the reaction MoO2Cl2* + Si* → MoO2Cl* + SiCl* on Mo(110) precovered with 16.9 Si per nm², 1.12 nm² cell
functional: RPBE//rev-vdW-DF2
remark: the surface itself rearranges
activation energy of the reverse reaction from the separately adsorbed products: 1.76 eV